Calculated properties

r2SCAN+rVV10 gives BaRh2P2 (space group I4/mmm) a magnetic moment of 0.00 μB/atom.
HSE06 gives LiOH (space group Ama2) a magnetic moment of 0.00 μB/atom.
r2SCAN predicts that MnFe2SiN4 (space group C2) has a magnetic moment of 0.00 μB/atom.
PBE predicts that ferroelectric LiTaO3 (space group R3c) has a magnetic moment of 0.00 μB/atom.
r2SCAN gives FeRuTe4 (space group P2/m) a magnetic moment of 0.00 μB/atom.
r2SCANh gives Ra2ThTiO6 (space group Amm2) a magnetic moment of 0.00 μB/atom.
r2SCAN gives TlNbF6 (space group R-3m) a magnetic moment of 0.00 μB/atom.
r2SCAN predicts that KPF6 (space group Immm) has a magnetic moment of 0.00 μB/atom.
PBEsol predicts that TlNbO3 (space group Ima2) has a magnetic moment of 0.00 μB/atom.
r2SCAN predicts that Sr2GdInTe4 (space group I4/mmm) has a magnetic moment of 0.00 μB/atom.
r2SCAN+D4 predicts that HfH2(BH4) (space group Pban) has a magnetic moment of 0.00 μB/atom.
r2SCAN predicts that CsIn3O5 (space group Pnma) has a magnetic moment of 0.00 μB/atom.
PBE predicts that RbTiSe2 (space group R-3m) has a magnetic moment of 0.00 μB/atom.
r2SCAN+rVV10 predicts that KSn2I5 (space group I4/mcm) has a magnetic moment of 0.00 μB/atom.
PBE gives Cs4PtI2 (space group Cmmm) a magnetic moment of 0.00 μB/atom.
r2SCAN+U gives LiTiVO4 (space group Cmc2_1) a magnetic moment of 0.00 μB/atom.